Simulation summary

At the DFT-PBEsol level, W3Mo5 in P4mm (on the lattice of Ta3Mo5) shows a phonon-limited resistivity at 300 K of 7 μΩ cm.